Simulation summary

1. CsKMgPb in P2_1/m: PET-OMAD-S (machine-learned potential) GH 5.68 GPa, Young's modulus (Voigt–Reuss–Hill average) 14.37 GPa, polycrystalline Poisson's ratio ν (Hill average) 0.264, speed of sound (longitudinal, polycrystalline) 2.130 km/s, transverse sound velocity vt of the polycrystalline aggregate 1.206 km/s, Debye temperature ΘD from the average sound velocity 114.1 K
2. Sr4SbAsBr2 in P2_1/m: PET-OMat-S (machine-learned potential) GH 12.22 GPa, Young's modulus (Voigt–Reuss–Hill average) 30.95 GPa, polycrystalline Poisson's ratio ν (Hill average) 0.266, speed of sound (longitudinal, polycrystalline) 3.072 km/s, transverse sound velocity vt of the polycrystalline aggregate 1.735 km/s, Debye temperature ΘD from the average sound velocity 173.8 K
3. ordered Cd0.375Zn0.625S0.5Se0.5 in P3m1: PET-OMAD-S (machine-learned potential) GH 23.29 GPa, Young's modulus (Voigt–Reuss–Hill average) 62.09 GPa, elastic tensor component C11 92.23 GPa, elastic tensor component C12 47.17 GPa, elastic tensor component C13 40.82 GPa, elastic tensor component C33 117.8 GPa
4. CaCe3Se4 in Cmmm: SevenNet-0 (machine-learned potential) GH 28.25 GPa, Young's modulus (Voigt–Reuss–Hill average) 73.44 GPa, polycrystalline Poisson's ratio ν (Hill average) 0.300, speed of sound (longitudinal, polycrystalline) 4.042 km/s, transverse sound velocity vt of the polycrystalline aggregate 2.160 km/s, Debye temperature ΘD from the average sound velocity 240.6 K
5. PbO in P4/nmm: r2SCAN+rVV10 GH 20.79 GPa, Young's modulus (Voigt–Reuss–Hill average) 53.31 GPa, elastic tensor component C11 129.0 GPa, elastic tensor component C12 38.36 GPa, elastic tensor component C13 15.17 GPa, elastic tensor component C33 39.63 GPa
6. Ta4Ir5As5 in I-4: MACE-MPA-0+D3(BJ) (machine-learned potential) GH 21.54 GPa, Young's modulus (Voigt–Reuss–Hill average) 62.34 GPa, elastic tensor component C11 224.6 GPa, elastic tensor component C12 182.0 GPa, elastic tensor component C13 180.8 GPa, elastic tensor component C33 223.8 GPa
7. HgP2 in R3m: rev-vdW-DF2 GH 16.22 GPa, Young's modulus (Voigt–Reuss–Hill average) 41.37 GPa, elastic tensor component C11 110.0 GPa, elastic tensor component C12 21.13 GPa, elastic tensor component C13 8.27 GPa
8. Ti4ZnSiC2 in P-6m2: PET-OMat-S (machine-learned potential) GH 86.14 GPa, Young's modulus (Voigt–Reuss–Hill average) 213.2 GPa, elastic tensor component C11 271.5 GPa, elastic tensor component C12 86.04 GPa, elastic tensor component C13 63.19 GPa, elastic tensor component C33 254.5 GPa
9. HfZr2GeO8 in Cmmm: r²SCAN GH 111.2 GPa, Young's modulus (Voigt–Reuss–Hill average) 286.5 GPa, polycrystalline Poisson's ratio ν (Hill average) 0.288, speed of sound (longitudinal, polycrystalline) 7.554 km/s, transverse sound velocity vt of the polycrystalline aggregate 4.120 km/s
10. Cs2NaIrO6 in Fm-3m: PBEsol GH 22.77 GPa, Young's modulus (Voigt–Reuss–Hill average) 58.14 GPa, elastic tensor component C11 67.08 GPa, elastic tensor component C12 31.56 GPa, elastic tensor component C44 26.89 GPa
11. ZnWN2 in P6_3/mmc: PBEsol GH 117.9 GPa, Young's modulus (Voigt–Reuss–Hill average) 310.9 GPa, elastic tensor component C11 572.1 GPa, elastic tensor component C12 206.9 GPa, elastic tensor component C13 137.9 GPa
12. YPdAl5 in P4/mmm: PET-OMAD-S (machine-learned potential) GH 53.35 GPa, Young's modulus (Voigt–Reuss–Hill average) 133.4 GPa, elastic tensor component C11 165.8 GPa, elastic tensor component C12 39.00 GPa, elastic tensor component C13 58.29 GPa, elastic tensor component C33 160.3 GPa
13. SrSnSe2 in Pmc2_1: PBEsol GH 19.54 GPa, Young's modulus (Voigt–Reuss–Hill average) 50.08 GPa, total-energy difference E − E_Cm 8.31 meV per atom, polycrystalline Poisson's ratio ν (Hill average) 0.282, speed of sound (longitudinal, polycrystalline) 3.495 km/s, transverse sound velocity vt of the polycrystalline aggregate 1.927 km/s
14. MoPtPdCu in F-43m: EAM (force field) (remark: doubtful: the cell is unstable against strain in DFT) GH 24.37 GPa, Young's modulus (Voigt–Reuss–Hill average) 69.56 GPa, elastic tensor component C11 162.3 GPa, elastic tensor component C12 157.4 GPa, elastic tensor component C44 69.96 GPa, polycrystalline Poisson's ratio ν (Hill average) 0.427
15. Li3PO4 in I-42m: PBEsol GH 44.22 GPa, Young's modulus (Voigt–Reuss–Hill average) 111.5 GPa, elastic tensor component C11 122.0 GPa, elastic tensor component C12 47.75 GPa, elastic tensor component C13 62.65 GPa
16. ScGaF6 in R-3: SevenNet-l3i5 (machine-learned potential) GH 31.81 GPa, Young's modulus (Voigt–Reuss–Hill average) 64.55 GPa, elastic tensor component C11 59.29 GPa, elastic tensor component C12 -22.05 GPa, elastic tensor component C13 17.99 GPa, elastic tensor component C33 84.99 GPa